First-principles data

| formula | space group | case | functional | remark | result |
|---|---|---|---|---|---|
| Ni3Al | Pmmn | - | LDA | - | D(E) averaged from about 0.2 eV below to about 0.2 eV above E_F 1.212 states/eV per atom |
| HfZr3NbN5 | I4mm | - | r2SCAN+D3(BJ) | doubtful | D(E) averaged from about 0.2 eV below to about 0.2 eV above E_F 0.333 states/eV per atom |
| HfNb2Ge | Cmcm | - | PBEsol | - | D(E) averaged from about 0.2 eV below to about 0.2 eV above E_F 0.581 states/eV per atom; modulus of rigidity (Hill average) 64.07 GPa; Hill-averaged Young's modulus 170.3 GPa; VRH Poisson's ratio 0.330; polycrystalline longitudinal sound velocity 4.972 km s⁻¹; speed of sound (shear waves, polycrystal) 2.507 km s⁻¹ |
| (1 0 0)-oriented Ba8Ca surface | I4/mmm | slab thickness = 6.4 Å | HSE06 | - | D(E) averaged from about 0.2 eV below to about 0.2 eV above E_F 1.647 states/eV per atom |
| (0 1 0)-oriented Hf2TiC2 surface | C2/m | slab thickness = 9.2 Å | r2SCAN | - | D(E) averaged from about 0.2 eV below to about 0.2 eV above E_F 0.327 states/eV per atom |
| Sc3BC3 | P4/mmm | - | vdW-DF2 | - | D(E) averaged from about 0.2 eV below to about 0.2 eV above E_F 0.294 states/eV per atom |
| (0 1 0)-oriented Fe2Pt3 surface | Fdd2 | slab thickness = 12.9 Å | HSE06 | doubtful: the cells may be in different spin or electronic states, so their differences needn't come from the stated change | D(E) averaged from about 0.2 eV below to about 0.2 eV above E_F 0.315 states/eV per atom; spin polarization P close to the Fermi level -14.57 %; largest atomic spin magnetic moment 3.656 Bohr magnetons |
| (0 1 0)-oriented HT-TiPtGe surface | Pnma | slab thickness = 7.7 Å | r2SCAN+SOC | - | D(E) averaged from about 0.2 eV below to about 0.2 eV above E_F 0.732 states/eV per atom |
| WPt2Ni2 | C2/m | - | HSE06 | - | D(E) averaged from about 0.2 eV below to about 0.2 eV above E_F 0.482 states/eV per atom |
| MnSeF | P3m1 | 2D sheet, 2-layer | rVV10 | - | D(E) averaged from about 0.2 eV below to about 0.2 eV above E_F 0.355 states/eV per atom; spin polarization P close to the Fermi level 99.74 %; largest atomic spin magnetic moment 3.794 Bohr magnetons |
| (0 0 1)-oriented YCo4Sn2Ge4 surface | I-42m | slab thickness = 12.5 Å | HSE06 | - | D(E) averaged from about 0.2 eV below to about 0.2 eV above E_F 0.389 states/eV per atom |
| (1 0 0)-oriented Ca2MgNi2 surface | Immm | slab thickness = 6.2 Å | r2SCAN+rVV10 | doubtful | D(E) averaged from about 0.2 eV below to about 0.2 eV above E_F 0.517 states/eV per atom |
| Sc4Pd2AgIn | R-3m | - | N12 | - | D(E) averaged from about 0.2 eV below to about 0.2 eV above E_F 0.720 states/eV per atom |
| (10-10)-oriented Ni2AuIn surface | P6mm | slab thickness = 5.8 Å | HSE06 | doubtful | D(E) averaged from about 0.2 eV below to about 0.2 eV above E_F 0.298 states/eV per atom |
| (0 1 0)-oriented Ta3MoAs3P surface | Cm | slab thickness = 6.7 Å | r2SCAN | - | D(E) averaged from about 0.2 eV below to about 0.2 eV above E_F 0.571 states/eV per atom |
| (0 1 0)-oriented Sc3Te2S2 surface | C2/m | slab thickness = 9.4 Å | PBEsol | - | D(E) averaged from about 0.2 eV below to about 0.2 eV above E_F 0.392 states/eV per atom |